DFT results

mBJ predicts that Na3ScZrSe5 (Cm) has a computed TB-mBJ direct–fundamental bandgap difference ΔEg of 0.09 eV.

GGA-PBE gives potassium orthovanadate (Pmn21) a ΔHf of -2.2 eV/atom.